DFT results

Task: estimate the DFT-r2SCAN result for CrPaO5 in Pbcm.
Answer: first-stage gravimetric O2 release capacity 1.5 %